Computed values

crystal; space group; system; theory; remark; result
single C adatom on uncoated RuAl(110); -; -; RPBE; not checked against measurements; adsorption energy referenced to the isolated gas-phase atom (negative if bound) -7.092 eV
WSSe bilayer on the AbA BcB-to-AbA CaC sliding path, upper layer Se-W-S and lower layer S-W-Se (bottom to top); -; under a vertical pressure of 1 GPa, sites lettered from the bottom, anions in capitals; DFT-LDA; not checked against measurements; "fixed lattice constant (a = a_monolayer) 3.191 Å; change in electrostatic potential difference across the slab (vacuum above minus vacuum below) 126.1 mV; 2D ferroelectric polarization (half the magnitude of the out-of-plane dipole change per area on switching) 0.558 pC/m; interlayer sliding barrier 23.28 meV per unit cell; areal sliding energy barrier 2.640 meV/Å^2; maximum interfacial shear stress between the sliding layers 728 MPa"
TaB2; P6/mmm; Pt_Ta defect; optB86b-vdW on r2SCAN geometries; not checked against measurements; dissolution energy of Pt with elemental bulk Pt and Ta as reference states 3.24 eV
alpha-Al2O3; R-3c; Ca on Al's site next to a vacancy of Al, charge -2, atom: Ca with 7 O at 2.12 to 2.89 Å, part of the defect; HSE06 ΔSCF on r2SCAN geometries; such values missed their lab check, which had only other elements; Ca 2p core-level shift with respect to Ca_Al in the -1 charge state 0.71 eV
Si-O bond breaking by HF2⁻(aq) in SiO2 modeled as a Si(OH)2F-OSi(OH)3 cluster; -; 6 further explicit waters, etchant at 1 mol/L, associative path; ωB97M-V/C-PCM//B3LYP-D4; "this method missed its lab check; the change with temperature is unreliable"; base-10 logarithm of the per-bond Eyring rate in s⁻¹ at 80 °C and an etchant concentration of 1 mol L⁻¹ 5.8
low-density a-InGaZnO4 (ρ = 5.24 g/cm³); -; "Ga atom (bonded to 4 O; 3.56 Å from the defect) at interstitial H (charge +1; as a hydroxyl; nearest metals Ga at 2.4 Å, Ga at 2.6 Å, In at 2.8 Å, In at 3.1 Å and Zn at 3.3 Å)"; r²SCAN; "not checked against measurements; a learned potential made the glass; includes a lasting rearrangement of the glass; without the cell's charged background, about 0.2 eV higher per unit of positive charge; with the core hole its sign may differ"; "initial-state Ga 1s binding energy relative to the average for gallium in the defect-free film -0.20 eV; change in the atom's initial-state Ga 1s binding energy on introducing the defect -0.05 eV"
wurtzite-type GaN with zinc substituted on 16.7% and hafnium on 16.7% of the cation sites; -; (0001) film at 0% biaxial strain, one quasi-random Ga32Zn8Hf8N48 cell, uniform polarization reversal through the layered hexagonal structure; DFT-LDA; not checked against measurements; "barrier height for polarization switching 371.0 meV per formula unit; ΔE between final and initial polarization states, E_final − E_initial, with dopants kept on their original sites -4.4 meV per formula unit; c-axis spontaneous polarization, half the polarization change on switching 125.6 μC/cm2"
α-cristobalite SiO2(101) slab terminated by 4.9 single Si–OH groups per nm² of surface; -; "etch step (*O)3SiF + HF(g) → (*O)2SiF2 + *OH (HF breaking the Si-O back bond; biaxially strained by +4%), 1.76 nm² cell"; RPBE//r2SCAN+rVV10; not checked against measurements; "energy change on adsorption of the intact reactant (negative if bound) -0.42 eV; product energy relative to the separated reactants 0.23 eV; energy of reaction from isolated reactants to product at the most favorable site sampled 0.02 eV"
zinc-blende Ge0.5Si0.5; -; Ta_Si defect; DD-RSH-CAM; this charge state isn't settled; "closest tantalum–silicon distance, charge state -2 2.45 Å; off-centre displacement of the Ta atom at charge -2 2.27 Å"
W at the coincidence interface of Rh(111) with TiN(001); -; one solute atom per 1.00 nm², matched at 16:11 surface cells, rotated by 4.3°, TiN strained by 2.4% and -0.8%; RPBE; "the same calculation in r2SCAN missed its lab check; an idealized interface, with no sites tried inside the TiN"; Rice-Wang strengthening energy per solute atom (positive = strengthening, negative = embrittling), solute remaining on the TiN surface 6.22 eV
tetragonal ZrO2; -; S_O defect, with the pure elements as reservoirs; HSE; not checked against measurements; charge-state +2 formation energy (EF at the VB maximum) -0.04 eV
β-Si3N4(0001) surface with 6.0 NH2/nm² and 6.0 NH/nm²; -; "reaction Ta-N-H* + Ti(NMe2)4 → Ta-N-Ti(NMe2)3* + HNMe2 (next cycle's ligand exchange; following N-H* + TaCl5 → N-TaCl4* + HCl and then N-TaCl4* + NH3 → N-TaCl3(NH2)* + HCl and then N-TaCl3(NH2)* + NH3 → N-TaCl2(NH2)2* + HCl and then N-TaCl2(NH2)2* + NH3 → N-TaCl(NH2)3* + HCl and then N-TaCl(NH2)3* + NH3 → N-Ta(NH2)4* + HCl; the grafted Ta is bonded to one NH of the surface), 1.50 nm² cell"; r2SCAN+rVV10; other bonds change too; surface-normal dipole of the simulation cell at the TS minus that of the surface before reaction (positive outwards) -0.02 e Å